First-principles data

crystal & symmetry & functional & remark & mixing enthalpy with respect to P4/nmm SnO and P4/nmm GeO [meV/atom] \\
\hline
ordered Sn$_{0.5}$Ge$_{0.5}$O & P4mm, #99 & DFT-HSE06 & doubtful: it includes the strain energy of another functional's geometry & 18.50 \\